First-principles data

| formula | space group | theory | result |
|---|---|---|---|
| Mn2Se6Ta | C2/m, monoclinic | r²SCAN+rVV10 | per-atom electron population of the occupied Mn(3d) states 5.3; centroid of the occupied Mn 3d PDOS (EF = 0) -3.76 eV; per-atom electron population of the occupied Ta(5d) states 3.7; per-atom electron population of the occupied Se(4p) states 4.5; centroid of the occupied Se 4p PDOS (EF = 0) -3.40 eV |
| CCuNb3 | Cmcm, orthorhombic | r2SCAN | per-atom electron population of the occupied Nb(4d) states 4.2; centroid of the occupied Nb 4d PDOS (EF = 0) -2.50 eV; per-atom electron population of the occupied Cu(3d) states 9.6; centroid of the occupied Cu 3d PDOS (EF = 0) -3.55 eV; per-atom electron population of the occupied C(2p) states 3.2; centroid of the occupied C 2p PDOS (EF = 0) -4.26 eV |
| CrNa3O6Yb2 | C2/m, monoclinic | r²SCAN+U | per-atom electron population of the occupied O(2p) states 5.1; O 2p-band center vs. VBM (occupied states) -2.53 eV |
| AsSnV6 | Pm-3, cubic | r2SCAN | per-atom electron population of the occupied V(3d) states 4.1; centroid of the occupied V 3d PDOS (EF = 0) -1.39 eV; per-atom electron population of the occupied Sn(5s) states 1.3; centroid of the occupied Sn 5s PDOS (EF = 0) -8.74 eV; per-atom electron population of the occupied Sn(5p) states 3.2; centroid of the occupied Sn 5p PDOS (EF = 0) -3.43 eV |